DFT results

According to DFT-HSE06, KTcF6 (space group P312, #149) has a calculated E_gap of 2.0 eV.